Calculated properties

MoH2Cp2 adsorbed on Mo(110) precovered with 4.6 H per nm², 1.75 nm² cell / rev-vdW-DF2 / net Bader charge on the adsorbate: -1.38 e / work function change on adsorption: -0.89 eV / highest harmonic wavenumber of the adsorbate: 3151 cm-1
CH$_{2}$C(C)CH on Ru(10-11) / rev-vdW-DF2 / net Bader charge on the adsorbate: -0.96 e / work function change on adsorption (one adsorbate per 0.93 nm²): -0.42 eV / highest harmonic wavenumber of the adsorbate: 3098 cm-1